## Hf₀.₅Zr₀.₅O₂, tetragonal, S.G. P42/nmc, cation sites 3.12% Gd and 3.12% Ta, fully relaxed Hf₁₅Zr₁₅GdTaO₆₄ supercell, one special quasi-random structure
HSE06 hybrid DFT results
remark: the same calculation in r2SCAN+rVV10 missed its lab check; the cell is held, and may deform if free; functionals disagree widely
ε_r^S (static, mean): 83.7
lowest principal low-frequency permittivity at constant strain, electronic plus ionic: 18.8
second-largest principal static permittivity at constant strain: 105.9
largest principal static dielectric constant at fixed strain: 126.4

## monoclinic (P21/c) ZrO2 with Cd on 9.38% of the cation sites and compensating vacancies on 4.69% of the O sites, stress-free, one quasi-random Zr29Cd3O61 cell
r2SCAN+rVV10 results
ε_r^S (static, mean): 19.9
lowest principal low-frequency permittivity at constant strain, electronic plus ionic: 17.4
second-largest principal static permittivity at constant strain: 20.4
largest principal static dielectric constant at fixed strain: 21.9

## Al–Gd co-doped polar o-phase HfO₂ (Pca2_1) with Al on 3.12% and Gd on 3.12% of cation sites, compensated by vacancies on 1.56% of O sites, fully relaxed Hf₃₀AlGdO₆₃ supercell, one special quasi-random structure
HSE06 hybrid DFT results
ε_r^S (static, mean): 21.2
ε_aa(0) at fixed strain, a being the long axis: 18.1
static dielectric tensor component ε_22 at constant strain: 22.8
ε_cc(0) at fixed strain, c being the polar axis: 22.7

## Hf₀.₅Zr₀.₅O₂ with the monoclinic P21/c structure, Lu acceptors on 12.5% of the cation sublattice, O-site vacancies (3.12%) providing charge compensation, fully relaxed Hf₁₄Zr₁₄Lu₄O₆₂ supercell, one special quasi-random structure
DFT-LDA results
ε_r^S (static, mean): 17.4
lowest principal low-frequency permittivity at constant strain, electronic plus ionic: 14.8
second-largest principal static permittivity at constant strain: 17.9
largest principal static dielectric constant at fixed strain: 19.5

## perovskite-type BaTiO₃, (001) film at +1% biaxial strain, space group Amm2, pseudocubic axes a ≤ b, single domain at 0 K and fixed strain
r2SCAN+rVV10 with PBEsol's Born charges and ε∞ results
remark: this method missed its lab check; a very soft mode makes the permittivity uncertain normal to the film; functionals disagree over twofold along one direction; the cell is polar, so this may be a frozen ferroelectric's response
mean zero-frequency dielectric permittivity ε(0): 482
out-of-plane static dielectric constant: 1380
static ε_r (E ∥ a): 32.5
total (electronic + ionic) dielectric constant along b: 32.5
total (ionic + electronic) dielectric constant in the c direction: 1380

## Ga/F co-substituted polar orthorhombic ZrO₂, Ga at 6.25% of the cation sublattice and F at 3.12% of the anion sublattice, fully relaxed Zr₃₀Ga₂O₆₂F₂ supercell, one special quasi-random structure
r2SCAN+rVV10 results
ε_r^S (static, mean): 25.0
ε_aa(0) at fixed strain, a being the long axis: 21.1
static dielectric tensor component ε_22 at constant strain: 26.3
ε_cc(0) at fixed strain, c being the polar axis: 27.7

## monoclinic (P21/c) Hf0.5Zr0.5O2, clamped to the polar phase's (111) plane at +2% biaxial strain, in its own lowest orientation, one quasi-random Hf16Zr16O64 cell
DFT-LDA results
remark: not checked against measurements
ε_r^S (static, mean): 19.6
strain-clamped static relative permittivity normal to the film, long axis at about 55° and twofold axis at about 55° to the normal, which lies in the obtuse angle: 20.2
mean optical dielectric constant: 5.31
lowest principal low-frequency permittivity at constant strain, electronic plus ionic: 16.5
second-largest principal static permittivity at constant strain: 20.7
largest principal static dielectric constant at fixed strain: 21.8

## HfO₂ with the monoclinic P21/c structure, Ca acceptors on 6.25% of the cation sublattice, O-site vacancies (3.12%) providing charge compensation, epitaxially strained to the (111) plane of the polar phase at +2% biaxial strain, in its own lowest-energy orientation, single Hf₃₀Ca₂O₆₂ SQS
r2SCAN meta-GGA results
remark: not checked against measurements
ε_r^S (static, mean): 18.1
strain-clamped static relative permittivity normal to the film, long axis at about 55° and twofold axis at about 55° to the normal, which lies in the obtuse angle: 18.5
mean optical dielectric constant: 4.54
lowest principal low-frequency permittivity at constant strain, electronic plus ionic: 15.2
second-largest principal static permittivity at constant strain: 18.8
largest principal static dielectric constant at fixed strain: 20.3

## anatase phase of TiO₂, single-domain (101) film, +0.5% epitaxial strain, C2/m phase, parent anatase axes, T = 0 K, fixed strain
DFT-LDA results
remark: the same calculation in r2SCAN+rVV10 missed its lab check
mean zero-frequency dielectric permittivity ε(0): 45.9
out-of-plane static dielectric constant: 47.4
static ε_r (E ∥ a): 51.4
total (electronic + ionic) dielectric constant along b: 58.4
total (ionic + electronic) dielectric constant in the c direction: 27.8

## t-phase ZrO₂ (P42/nmc) with 3.12% Ba (cation-site basis) and 1.56% compensating O vacancies (O-site basis), epitaxially strained to the (111) plane of the polar phase at 0% biaxial strain, in its own lowest-energy orientation, single Zr₃₁BaO₆₃ SQS
r2SCAN meta-GGA results
remark: the same calculation in r2SCAN+rVV10 missed its lab check; linear only in small fields
ε_r^S (static, mean): 61.6
static κ normal to the film at fixed strain, fourfold axis about 55° off the film normal: 55.8
lowest principal low-frequency permittivity at constant strain, electronic plus ionic: 21.4
second-largest principal static permittivity at constant strain: 67.7
largest principal static dielectric constant at fixed strain: 95.6

## Hf-doped CaTiO₃ perovskite (7 Hf replacing Ti per 8 f.u.), 1 SQS cell, unstressed, sp. gr. P-1, a_pc ≤ b_pc ≤ c_pc, monodomain, 0 K, const. strain
r2SCAN+rVV10 with PBEsol's Born charges and ε∞ results
remark: this method missed its lab check; r2SCAN+rVV10 overestimates undoped CaTiO3's permittivity
mean zero-frequency dielectric permittivity ε(0): 38.3
static ε_r (E ∥ a): 47.2
total (electronic + ionic) dielectric constant along b: 34.1
total (ionic + electronic) dielectric constant in the c direction: 33.6

## Pca2₁ Hf₀.₅Zr₀.₅O₂ with 18.8% Er on cation sites, compensated by vacancies on 4.69% of O sites, fully relaxed Hf₁₃Zr₁₃Er₆O₆₁ supercell, one special quasi-random structure
DFT (PBEsol) results
remark: a more distorted form of the stress-free polar phase is lower
ε_r^S (static, mean): 26.6
ε_aa(0) at fixed strain, a being the long axis: 22.1
static dielectric tensor component ε_22 at constant strain: 25.5
ε_cc(0) at fixed strain, c being the polar axis: 32.1

## t-phase HfO₂ (P42/nmc) with 12.5% In (cation-site basis) and 3.12% compensating O vacancies (O-site basis), fully relaxed Hf₂₈In₄O₆₂ supercell, one special quasi-random structure
DFT (PBEsol) results
remark: the same calculation in r2SCAN+rVV10 missed its lab check; the tetragonal cell is distorted, and is tetragonal only on average; the cell is held, and may deform if free
ε_r^S (static, mean): 33.8
lowest principal low-frequency permittivity at constant strain, electronic plus ionic: 23.4
second-largest principal static permittivity at constant strain: 35.7
largest principal static dielectric constant at fixed strain: 42.3

## perovskite KNbO3, (001) film at +3% biaxial strain, space group Amm2, pseudocubic axes a ≤ b, single domain at 0 K and fixed strain
DFT-LDA results
remark: the same calculation in r2SCAN+rVV10 missed its lab check; the cell is polar, so this may be a frozen ferroelectric's response
mean zero-frequency dielectric permittivity ε(0): 30.2
out-of-plane static dielectric constant: 49.9
static ε_r (E ∥ a): 20.4
total (electronic + ionic) dielectric constant along b: 20.4
total (ionic + electronic) dielectric constant in the c direction: 49.9

## Pca21-phase HfO₂ with Zr on 75% of cation sites, the Zr dopants taking adjacent cation planes normal to the polar phase's c axis in succession, fully relaxed Zr₂₄Hf₈O₆₄ supercell
HSE06 hybrid DFT results
ε_r^S (static, mean): 23.7
ε_aa(0) at fixed strain, a being the long axis: 20.3
static dielectric tensor component ε_22 at constant strain: 25.7
ε_cc(0) at fixed strain, c being the polar axis: 25.0

## monoclinic (P21/c) Hf0.5Zr0.5O2 with Al on 6.25% of the cation sites and Ta on 6.25% of the cation sites, stress-free, one quasi-random Hf14Zr14Al2Ta2O64 cell
HSE06 hybrid DFT results
ε_r^S (static, mean): 18.6
lowest principal low-frequency permittivity at constant strain, electronic plus ionic: 15.8
second-largest principal static permittivity at constant strain: 19.2
largest principal static dielectric constant at fixed strain: 20.8

## ZrO₂ with the monoclinic P21/c structure, Dy acceptors on 18.8% of the cation sublattice, O-site vacancies (4.69%) providing charge compensation, fully relaxed Zr₂₆Dy₆O₆₁ supercell, one special quasi-random structure
DFT (PBEsol) results
ε_r^S (static, mean): 19.7
lowest principal low-frequency permittivity at constant strain, electronic plus ionic: 17.4
second-largest principal static permittivity at constant strain: 20.2
largest principal static dielectric constant at fixed strain: 21.5

## SrTiO₃–SrZrO₃ perovskite superlattice with (111) orientation, cation planes per layer: 1/1, cell: stress-free, space group: P21/c, axes: pseudocubic a ≤ b ≤ c, T: 0 K, single domain, constant strain
DFT-LDA results
remark: the same calculation in r2SCAN+rVV10 missed its lab check; omits the quantum motion that keeps real SrTiO3 non-polar
mean zero-frequency dielectric permittivity ε(0): 62.2
zero-frequency relative permittivity along the layer normal: 57.4
static ε_r (E ∥ a): 60.9
total (electronic + ionic) dielectric constant along b: 62.9
total (ionic + electronic) dielectric constant in the c direction: 62.9

## orthorhombic Pca2₁ HfO₂, (101) film, biaxial in-plane strain of +2%
r2SCAN meta-GGA results
remark: not checked against measurements
ε_r^S (static, mean): 24.1
static dielectric constant perpendicular to the film plane at constant strain: 21.2
mean optical dielectric constant: 4.70
ε_aa(0) at fixed strain, a being the long axis: 20.0
static dielectric tensor component ε_22 at constant strain: 27.6
ε_cc(0) at fixed strain, c being the polar axis: 24.7

## cation-codoped polar orthorhombic ZrO₂ containing Sc (6.25% of cation sites) and V (6.25% of cation sites), fully relaxed Zr₂₈Sc₂V₂O₆₄ supercell, one special quasi-random structure
r2SCAN meta-GGA results
ε_r^S (static, mean): 32.5
ε_aa(0) at fixed strain, a being the long axis: 23.1
static dielectric tensor component ε_22 at constant strain: 35.3
ε_cc(0) at fixed strain, c being the polar axis: 39.0

## t-phase HfO₂ (P42/nmc) with 18.8% Er (cation-site basis) and 4.69% compensating O vacancies (O-site basis), fully relaxed Hf₂₆Er₆O₆₁ supercell, one special quasi-random structure
DFT (PBEsol) results
remark: the same calculation in r2SCAN+rVV10 missed its lab check; the tetragonal cell is distorted, and is tetragonal only on average; the cell is held, and may deform if free; nearer to cubic than to tetragonal
ε_r^S (static, mean): 39.7
lowest principal low-frequency permittivity at constant strain, electronic plus ionic: 26.5
second-largest principal static permittivity at constant strain: 30.2
largest principal static dielectric constant at fixed strain: 62.3

## polar orthorhombic (Pca21) ZrO2 with Ca on 3.12% of the cation sites and compensating vacancies on 1.56% of the O sites, (111) film at 0% biaxial strain, one quasi-random Zr31CaO63 cell
r2SCAN meta-GGA results
remark: not checked against measurements
ε_r^S (static, mean): 25.9
static dielectric constant perpendicular to the film plane at constant strain: 26.4
mean optical dielectric constant: 4.96
ε_aa(0) at fixed strain, a being the long axis: 21.8
static dielectric tensor component ε_22 at constant strain: 27.4
ε_cc(0) at fixed strain, c being the polar axis: 28.5

## P42/nmc Al:ZrO₂ (6.25% Al on the cation sublattice, 1.56% compensating V_O on the O sublattice, dopants filling adjacent (010) cation planes in sequence, indexed in the polar-phase cell), fully relaxed Zr₃₀Al₂O₆₃ supercell
HSE06 hybrid DFT results
remark: the same calculation in r2SCAN+rVV10 missed its lab check
ε_r^S (static, mean): 35.6
lowest principal low-frequency permittivity at constant strain, electronic plus ionic: 24.0
second-largest principal static permittivity at constant strain: 40.5
largest principal static dielectric constant at fixed strain: 42.1

## Pca2₁ ZrO₂ with 3.12% Mg on cation sites, compensated by vacancies on 1.56% of O sites, film orientation (001), +2% biaxial strain, Zr₃₁MgO₆₃ simulation cell, one quasi-random structure
DFT-LDA results
remark: not checked against measurements
ε_r^S (static, mean): 26.4
static dielectric constant perpendicular to the film plane at constant strain: 27.6
mean optical dielectric constant: 5.41
ε_aa(0) at fixed strain, a being the long axis: 22.3
static dielectric tensor component ε_22 at constant strain: 29.4
ε_cc(0) at fixed strain, c being the polar axis: 27.6

## t-phase Hf₀.₅Zr₀.₅O₂ (P42/nmc) with 6.25% Ba (cation-site basis) and 3.12% compensating O vacancies (O-site basis), fully relaxed Hf₁₅Zr₁₅Ba₂O₆₂ supercell, one special quasi-random structure
HSE06 hybrid DFT results
remark: the same calculation in r2SCAN+rVV10 missed its lab check; the tetragonal cell is distorted, and is tetragonal only on average; linear only in small fields
ε_r^S (static, mean): 28.3
lowest principal low-frequency permittivity at constant strain, electronic plus ionic: 23.7
second-largest principal static permittivity at constant strain: 28.5
largest principal static dielectric constant at fixed strain: 32.7

## Hf₀.₅Zr₀.₅O₂ with the monoclinic P21/c structure, Ca acceptors on 6.25% of the cation sublattice, O-site vacancies (3.12%) providing charge compensation, epitaxially strained to the (001) plane of the polar phase at 0% biaxial strain, in its own lowest-energy orientation, single Hf₁₅Zr₁₅Ca₂O₆₂ SQS
r2SCAN+rVV10 results
remark: not checked against measurements
ε_r^S (static, mean): 18.0
static relative permittivity perpendicular to the film plane, strain held fixed, long axis along the normal and twofold axis lying in the plane: 15.4
mean optical dielectric constant: 4.62
lowest principal low-frequency permittivity at constant strain, electronic plus ionic: 15.1
second-largest principal static permittivity at constant strain: 19.3
largest principal static dielectric constant at fixed strain: 19.5

## t-phase ZrO₂ (P42/nmc) with 6.25% La (cation-site basis) and 1.56% compensating O vacancies (O-site basis), epitaxially strained to the (001) plane of the polar phase at -2% biaxial strain, in its own lowest-energy orientation, single Zr₃₀La₂O₆₃ SQS
r2SCAN+rVV10 results
remark: this method missed its lab check; functionals disagree widely
ε_r^S (static, mean): 68.9
total (electronic + ionic) out-of-plane dielectric constant at fixed strain, with the fourfold axis normal to the film: 20.5
lowest principal low-frequency permittivity at constant strain, electronic plus ionic: 20.4
second-largest principal static permittivity at constant strain: 51.1
largest principal static dielectric constant at fixed strain: 135.2

## perovskite GdScO3, (001) film at 0% biaxial strain, space group Pnma, pseudocubic axes a ≤ b, single domain at 0 K and fixed strain
r2SCAN+rVV10 with PBEsol's Born charges and ε∞ results
remark: not checked against measurements; functionals give different space groups
mean zero-frequency dielectric permittivity ε(0): 24.5
out-of-plane static dielectric constant: 23.3
static ε_r (E ∥ a): 23.1
total (electronic + ionic) dielectric constant along b: 27.1
total (ionic + electronic) dielectric constant in the c direction: 23.2

## tetragonal (P42/nmc) ZrO2 with La on 12.5% of the cation sites and compensating vacancies on 3.12% of the O sites, clamped to the polar phase's (111) plane at +2% biaxial strain, in its own lowest orientation, one quasi-random Zr28La4O62 cell
r2SCAN+rVV10 results
remark: this method missed its lab check; the tetragonal cell is distorted, and is tetragonal only on average
ε_r^S (static, mean): 34.5
static κ normal to the film at fixed strain, fourfold axis about 55° off the film normal: 27.6
lowest principal low-frequency permittivity at constant strain, electronic plus ionic: 22.0
second-largest principal static permittivity at constant strain: 31.3
largest principal static dielectric constant at fixed strain: 50.4

## monoclinic (P21/c) Hf0.5Zr0.5O2 with uncompensated vacancies on 1.56% of the O sites, stress-free, one quasi-random Hf16Zr16O63 cell
r2SCAN+rVV10 results
remark: not checked against measurements
ε_r^S (static, mean): 18.5
mean optical dielectric constant: 4.91
lowest principal low-frequency permittivity at constant strain, electronic plus ionic: 15.0
second-largest principal static permittivity at constant strain: 19.4
largest principal static dielectric constant at fixed strain: 21.2

## t-phase HfO₂ (P42/nmc) with 12.5% Sc (cation-site basis) and 3.12% compensating O vacancies (O-site basis), epitaxially strained to the (111) plane of the polar phase at -2% biaxial strain, in its own lowest-energy orientation, single Hf₂₈Sc₄O₆₂ SQS
r2SCAN meta-GGA results
remark: the same calculation in r2SCAN+rVV10 missed its lab check; the tetragonal cell is distorted, and is tetragonal only on average
ε_r^S (static, mean): 26.7
static κ normal to the film at fixed strain, fourfold axis about 55° off the film normal: 28.4
lowest principal low-frequency permittivity at constant strain, electronic plus ionic: 19.7
second-largest principal static permittivity at constant strain: 29.3
largest principal static dielectric constant at fixed strain: 31.1

## monoclinic P21/c ZrO₂, epitaxially strained to the (001) plane of the polar phase at +1% biaxial strain, in its own lowest-energy orientation
r2SCAN meta-GGA results
remark: not checked against measurements
ε_r^S (static, mean): 21.1
static relative permittivity perpendicular to the film plane, strain held fixed, long axis along the normal and twofold axis lying in the plane: 17.3
mean optical dielectric constant: 4.89
lowest principal low-frequency permittivity at constant strain, electronic plus ionic: 17.0
second-largest principal static permittivity at constant strain: 22.9
largest principal static dielectric constant at fixed strain: 23.3